First-principles data

| Compound | Functional | Ir–Cl distance in the transition state, breaking bond [angstrom] | Magnitude of the imaginary frequency at the transition state in the rigid-slab approximation [1/cm] | q_Bader(ads) at the TS [e] | ZPE correction to the forward barrier [eV] |
|---|---|---|---|---|---|
| IrCl* dissociation into Ir* + Cl* over Si-terminated IrSi(011) (axis order b < a < c) | rev-vdW-DF2 | 2.75 | 63 | -1.29 | -0.01 |